| Crystal | Space group | Case | Theory | Remark | Result |
|---|---|---|---|---|---|
| HfZrO4 | Pc | C on O's site next to Y on Hf's site, polar orthorhombic phase, Hf and Zr in alternate (001) planes, charge -1, on the O site with 2 Hf at 2.12 to 2.24 Å and 2 Zr at 2.15 to 2.26 Å, atom: C with 1 O at 1.58 Å, 1 Hf at 2.12 Å, 2 Zr at 2.12 to 2.32 Å and 1 Y at 2.45 Å, part of the defect | HSE06 ΔSCF on r2SCAN geometries | such values missed their lab check | core-level C 1s binding-energy shift (relative to C on O's site at charge -2) 2.62 eV |
| a-InGaZnO4 (low density, 5.24 g/cc) | - | O atom (neighbours Ga at 1.82 Å (which has 4 O), Zn at 1.94 Å (4 O), Zn at 1.96 Å (4 O)), pristine structure from quench run 7, 1 eV line broadening, absolute energy scale set by the measured peak of ZnO | LAK with a full core hole on r2SCAN geometries | such values missed their lab check; a learned potential made the glass | onset of the O K-edge absorption (where the cross-section reaches 0.25 Mb) 532.05 eV; centroid of the O K-edge absorption (over 528 to 548 eV) 538.47 eV; peak energy of the O K-edge absorption (1st of 3 peaks) 535.5 eV; peak energy of the O K-edge absorption (2nd of 3 peaks) 537.9 eV; peak energy of the O K-edge absorption (3rd of 3 peaks) 545.6 eV |
| O-deficient site (V_O) with added F close to the a-La2O3/a-SiO2 interface | - | 6.1 Å into the a-La2O3 from interface 1 | r²SCAN | one site in one model; a nearby site is lower; a lower state of another sort isn't counted; a lower structure may be missing; includes a wider rearrangement of the stack; not checked against measurements | binding energy (positive if bound) relative to a free F atom (charge +2 before and after) 4.93 eV; binding energy (positive if bound) relative to a free F atom (Fermi level at mid-gap of amorphous La2O3) 6.47 eV |
| Ga2O3 (amorphous) | - | O atom (bonded to 3 Ga at 1.87 to 1.91 Å), undefected host, quenched structure no. 8 | LAK on r2SCAN geometries | such values missed their lab check; a learned potential made the glass | quadrupole coupling C_Q of ¹⁷O 5.87 MHz |
| gas-phase protolysis Sc(Me-amd)Cp2 + CH3OH → Sc(Me-amd)(CH3O)Cp + CpH | - | Me-amd: N,N'-dimethylacetamidinate | r2SCAN-D4//ωB97X-D3(BJ) | the same calculation in ωB97M-V missed its lab check on activation energies | activation enthalpy at 298 K (from separated reactants, singlet path) 23.8 kJ/mol |
| shorted thin-film capacitor of wurtzite-structured Ga0.67Sc0.33N(0001) with Ti-terminated TiC(111) as top and bottom electrodes | - | 8 cation monolayers, zigzag-chain minority-cation order, rs-TiC epitaxially strained to the film, single-domain state | PBEsol with a finer k-mesh on r2SCAN+rVV10 geometries | the same calculation in HSE06 missed its lab check; the electrode is strained by up to 6.3%; an interface reacted; rough, as the potential in the film isn't linear | electron barrier (interface that the polarization points away from) 0.98 eV; electron barrier (interface that the polarization points toward) 0.56 eV; hole barrier (interface that the polarization points away from) 2.03 eV; hole barrier (interface that the polarization points toward) 2.44 eV |
| amorphous Si3N4 with 4.3 NH2/nm² and 4.3 NH/nm² | - | band of the Si-N stretch of NH bonded to two Si (mixed with the Si-N stretch of NH2 bonded to Si; one mode per cell) at the reacting site before the step N-H* + Hf(NMe2)4 → N-Hf(NMe2)3* + HNMe2, in-plane cell area of 1.2 nm² | rev-vdW-DF2 | not checked against measurements; one small patch, and a learned potential made the glass | infrared intensity (per cell, field normal to the surface) 1.7 km/mol |
| In-Ga-O in the amorphous phase (In:Ga at. ratio 1:1) | - | O atom (bonded to 3 Ga; 2.76 Å from the defect) at interstitial H (charge -1; as H on metal; nearest metals In at 1.8 Å, In at 2.1 Å, Ga at 2.7 Å, In at 3.2 Å and Ga at 3.4 Å) | r²SCAN | not checked against measurements; a learned potential made the glass; usually not the lowest form at this charge; includes a lasting rearrangement of the glass; without the cell's charged background, about 0.2 eV higher per unit of positive charge; with the core hole its sign may differ | initial-state O 1s binding-energy shift (relative to its element's mean in the defect-free film) 0.09 eV; initial-state O 1s binding-energy shift (relative to the same atom without the defect) 0.28 eV |
| gas-phase ligand-exchange reaction ZrH3Cl + AlH3 → ZrH4 + AlH2Cl | - | - | PBE0-D3(BJ)//ωB97X-D3(BJ) | not checked against measurements | reaction enthalpy at 298 K 61.8 kJ/mol |
| ruthenium metal | P63/mmc, No. 194 | cleavage along a (0001) plane decorated with H interstitials, hydrogen sheet concentration 5.26/nm², equivalent to 1 in every 3 primitive planar cells, neutral supercell, split at an interlayer distance of 2.13 Å | r²SCAN | - | traction (at a rigid opening of 0.25 Å) 29.8 GPa; traction (at a rigid opening of 0.45 Å) 35.1 GPa; traction (at a rigid opening of 0.51 Å) 35.4 GPa; traction (at a rigid opening of 0.65 Å) 34.5 GPa; traction (at a rigid opening of 0.9 Å) 29.9 GPa; traction (at a rigid opening of 1.4 Å) 17.8 GPa |
| reaction AlH3(N(CH3)3)* → AlH2(N(CH3)3)* + H* on Al-terminated Al3Ta(110) precovered with 7.2 Cl per nm² | - | in-plane cell area 1.4 nm² | r2SCAN+rVV10//rev-vdW-DF2 | the same calculation in rev-vdW-DF2 missed its lab check on clean surfaces' barriers; the surface itself rearranges; an adsorbed state may be short-lived; the layer has a lower arrangement that the search missed; may include a further rebuilding of the surface | activation barrier from the adsorbed reactant 0.16 eV |
| zinc(II) selenide | - | Zn monovacancy (V(Zn)), spin-polarized, total moment 1 μB at charge state -1 and 0 μB at charge state -2 | DD-r2SCAN | from an extrapolated curve; such values missed their lab check | relaxation energy (charge -1, from the geometry of charge -2) 0.22 eV; Huang Rhys factor (charge -1, from the geometry of charge -2) 17 |
| gas-phase reaction TiF4 + CH3SH → Ti(CH3S)F3 + HF | - | - | r2SCAN-D4//ωB97X-D3(BJ) | the same calculation in ωB97M-V missed its lab check on transition metals' reaction enthalpies | reaction enthalpy at 298 K 79.6 kJ/mol |
| hydroxylated α-Al2O3(0001), with 15.3 bridging OH per nm² | - | reaction O-AlMe(OiPr)* + N2O → O-Al(OMe)(OiPr)* + N2 (oxidant's insertion; following O-H* + AlMe2(OiPr) → O-AlMe(OiPr)* + CH4; the grafted Al is bonded to one O and one OH of the surface), 1.37 nm² cell | HSE06-D3(BJ)//r2SCAN+rVV10 | - | theoretical gap of the thin slab with its surface states (before the step) 5.50 eV; highest occupied level of the slab (before the step, relative to vacuum) -6.43 eV; lowest unoccupied level of the slab (before the step, relative to vacuum) -0.92 eV; theoretical gap of the thin slab with its surface states (at the transition state) 2.90 eV; theoretical gap of the thin slab with its surface states (after the step, with any gaseous product gone) 5.65 eV; highest occupied level of the slab (after the step, with any gaseous product gone, relative to vacuum) -6.61 eV |
| α-cristobalite SiO2(101) with 4.9 single silanols per nm² | - | surface O atom (bonded to Si, and to V of the adsorbate; 0.3 Å below the adsorbate-free surface's top heavy atom) beside the adsorbed product of the step O-VCl3* + NH3 → O-VCl2(NH2)* + HCl (earlier: VCl4 binds at O-H and loses Cl as HCl), coverage 0.61 per nm² | HSE06 ΔSCF on r2SCAN+rVV10 geometries | its lab check passed, but had no case like this; the product may have lower forms | core-level O 1s binding energy (from the vacuum level of the adsorbate-free surface, calibrated to one measured line) 537.33 eV; core-level O 1s binding-energy shift (relative to the substrate's own line) -0.62 eV |
| SiO2-on-silicon system with (001) substrate orientation | - | Si dangling bond (backed by three O) with added CH3 (charge 0; 2.8 Å into the amorphous SiO2 from the interface; nearest its centre are C at 0.1 Å, H at 1.1 Å and H at 1.1 Å) in a stack | PBEsol on HSE06 geometries | atoms' shifts narrowly missed their lab check; one small model of the interface | initial-state Si 2p binding-energy shift caused by the defect (mean over 3 atoms 4.3 Å from the defect's centre, the higher in value of 2 sorts there) 0.02 eV; initial-state O 1s binding-energy shift caused by the defect (one atom 4.4 Å from the defect's centre) 0.03 eV; initial-state O 1s binding-energy shift caused by the defect (one atom 5.1 Å from the defect's centre) -0.06 eV |
| N interstitial defect near the interface between SiO2 and the underlying Si3N4 | - | d = 1.2 Å from interface 1 into a-SiO2, bonding: 1 N (q = +3), 3 Si (q = -3) | TASK | one site in one model; one charge is only metastable; its rebonding leaves an atom further out short of a bond; not converged with the cell's size; the same calculation in HSE06 missed its lab check | transition level above valence band of amorphous Si3N4 (+3/+2) -1.27 eV |
| cubic yttria | - | pair made of the O self-interstitial and the O self-interstitial (O(i)–O(i)), charge -2, C1 symmetry, local vibrational mode: the 3rd highest of 4 | HSE06 at r2SCAN's lattice | its lab check passed, but had no case like this; may lie within the host's longitudinal optical band | harmonic wavenumber 639 cm-1 |
| W–O bond scission in WO2(OH)-OWO2OH, a molecular model of WO3, via acidic hydrolysis with H3O⁺ in water | - | reactants plus 3 explicit H2O, etchant conc. 1 M, hydrolysis route | PBE0-D3(BJ)/SMD//B3LYP-D4 | this method missed its lab check; the metal has fewer neighbors than in many solids, so may react far more easily than its film; the metal may hold too few waters; ωB97M-V's barriers on metals are below measured ones; forms with a further bridge, which can be much lower, were left out | Gibbs energy barrier at 25 °C (largest rise from the reactants or any minimum reached first) 37.1 kJ/mol; log10 of the Eyring rate per bond in s⁻¹ (25 °C, 1 mol/L of etchant) 6.3 |
| non-crystalline In–Ga–Zn oxide with [In]:[Ga]:[Zn] = 1:2:1 | - | Zn atom (neighbours O at 1.85, 1.86 and 1.92 Å; nearest metal Ga at 3.00 Å; 3.15 Å from the defect) at interstitial H (charge +1; as a hydroxyl; nearest metals Ga at 2.5 Å, In at 2.7 Å, In at 3.0 Å, Zn at 3.0 Å and Ga at 3.1 Å) | r²SCAN | not checked against measurements; a learned potential made the glass; without the cell's charged background, about 0.2 eV higher per unit of positive charge; with the core hole its sign may differ | initial-state Zn 1s binding-energy shift (relative to its element's mean in the defect-free film) 0.44 eV; initial-state Zn 1s binding-energy shift (relative to the same atom without the defect) 0.80 eV |
| cobalt monosilicide | P213, No. 198 | H interstitial migration, highest-energy TS for 3D migration, H coordination: 1 Co + 2 Si | r²SCAN | - | shortest H-Co distance 1.45 Å; shortest H-Si distance 1.64 Å; distance of H from the nearest ideal Co site 1.35 Å; length of H's hop 1.70 Å |
| diamond cubic Si | Fd-3m | As on Si's site next to Sb on Si's site, net spin 1 μB at charge +1 and 0 μB at charge 0 | r2SCAN + one-dimensional multiphonon theory with HSE06 coupling | it has rearranged away from the named sites; the pair isn't bound at some charges; one vibration describes it poorly; from an extrapolated curve; near or past the s-wave limit, so it only shows fast capture; such values missed their lab check badly, and real capture can be far faster | direct multiphonon capture cross-section at 300 K (electron capture at charge +1) 1.3e-12 cm² |
| monoclinic hafnia | P21/c, No. 14 | oxygen divacancy (V(O)–V(O)), 4-fold Hf-coordinated O site (mean distance 2.20 Å) and 4-fold Hf-coordinated O site (mean distance 2.20 Å), total magnetic moment 0 μB for q = 0 and 1 μB for q = -1, metastable configuration for q = 0 | DD-r2SCAN + one-dimensional multiphonon theory with HSE06 coupling | other routes probably dominate; such values missed their lab check badly, and real capture can be far faster | direct multiphonon capture cross-section at 300 K (electron capture at charge 0) 5.3e-19 cm² |
| α-quartz germania | - | pair made of Y incorporated on the Ge sublattice and Al incorporated on the Ge sublattice (Y(Ge)–Al(Ge)), charge-state-specific ground-state geometry | HSE06 | the supercell may bias an open shell's anisotropy; not checked against measurements | lowest principal value of the elastic dipole (positive if it expands the crystal) (charge -1, Fermi level at the valence band top) 3.8 eV; middle principal value of the elastic dipole (positive if it expands the crystal) (charge -1, Fermi level at the valence band top) 5.4 eV; highest principal value of the elastic dipole (positive if it expands the crystal) (charge -1, Fermi level at the valence band top) 9.8 eV |
| tantalum mononitride | P-6m2, No. 187 | bound Br–vacancy pair, with the vacancy on the N site,, 6 Ta and 8 N around the Br atom, energy to form the vacancy counted, Br2 gas as the Br source, removed N placed in a pure N reservoir | PBEsol on rescaled r2SCAN geometries | not checked against measurements | solution energy (without zero-point energy) 7.90 eV; solution energy (with zero-point energy from r2SCAN) 7.95 eV |
| H loss from Si3H8* to give SiH3SiHSiH3* and H* on the Si-terminated (110) facet of Mo3Si already carrying 5.9 I adatoms per nm² | - | in-plane cell area 1.35 nm² | rev-vdW-DF2 | this method missed its lab check on clean surfaces' barriers; an adsorbate has partly split; the layer rearranges into a higher form than its reference, and a lower one may exist | reverse activation barrier from the separately adsorbed products 0.41 eV |
| Ni(cyclo[CCHCHCHCH])Cp adsorbed on Ni/Si-terminated NiSi(010) (axes b < a < c) | - | - | rev-vdW-DF2 | an adsorbate's ring lies on the surface, and has nearly left its metal | net Bader charge on the adsorbate -2.12 e; work function change on adsorption (one adsorbate per 1.73 nm²) -0.67 eV; highest harmonic wavenumber of the adsorbate 3128 cm-1 |
| reaction CoCp(CO)2* → Co(CO)2* + (Cp)* on Si-terminated CoSi2(111) precovered with 6.1 I per nm² | - | in-plane cell area 1.49 nm² | RPBE//rev-vdW-DF2 | the layer rearranges into a higher form than its reference, and a lower one may exist; the search may have missed a lower arrangement of the layer; a lower path may have been missed; only an estimate, as no saddle converged; DFT didn't follow the whole path | energy of the transition state relative to the gas-phase reactant 3.78 eV |
| gallium(III) phosphide | - | P self-interstitial (P(i)), M_tot = 0 μ_B at q = +1, M_tot = 1 μ_B at q = 0, metastable state at q = +1 | DD-r2SCAN | such values missed their lab check | emission width at 0 K (electron capture at charge +1) 0.11 eV; emission width at 0 K (hole capture at charge 0) 0.13 eV |
| gold | Fm-3m, No. 225 | Au vacancy at the (111) coherent twin boundary, bulk site taken as the zero of energy | r2SCAN (VASP) | not checked against measurements | site energy (0.0 Å from the fault's middle, in hexagonal stacking) 0.037 eV; site energy (2.4 Å from the fault's middle, in cubic stacking) 0.019 eV; site energy (4.8 Å from the fault's middle, in cubic stacking) 0.004 eV |
| InMe3 adsorbed on diamond(111), with one H on each top C atom | - | coverage 1.14 × 10¹⁴ cm⁻², molecular state | r2SCAN+rVV10 | not checked against measurements | adsorption energy (negative if bound) -0.53 eV |
| •N≡Al2Ga center near the Si3N4 interface with polar Al0.25Ga0.75N surfaces | - | 0.8 Å into the Al0.25Ga0.75N from interface 2, the N face, (000-1), of Al0.25Ga0.75N against Si3N4, total charge 0, reaction: N• + H2 → N-H + H | HISS | one path at one site in one model; not checked against measurements | reaction energy from separated reactants to separated products -0.34 eV |